Calculated properties

Compound & Space group & Case & Theory & Theoretical band gap [eV] \\
\hline
normal spinel zinc orthostannate & Fd-3m & constrained to the Zn₂PbO₄ lattice & OFR2 & 0.33 \\
Cd₂SnSiSb₄ & I-42m & - & HSE06 & 0.00 \\
Zr₃MoCN₃ & Amm2 & - & HSE06 & 0.00 \\
HfCr₂SiC₄ & P3m1 & - & HSE06 & 0.00 \\